When (Be, Ge)-codoped w-GaN with Be on 4.17% and Ge on 4.17% of cation sites (no applied stress, one SQS realization with cell contents Ga$_{44}$Be$_2$Ge$_2$N$_{48}$) is calculated with r2SCAN+rVV10, the (Z*$_{11}$ + Z*$_{22}$)/2 of N, mean, with axis 3 along c is -2.62 e and the average Born effective charge of N along the c axis is -2.75 e.